r2SCAN+rVV10 gives Ag2S2O5 (Cm) a mass density of 4.56 g/cm3, a decomposition energy ΔEd (compound minus competing phases) of 61 meV per atom and a crystal binding energy relative to isolated atoms of 3.90 eV per atom.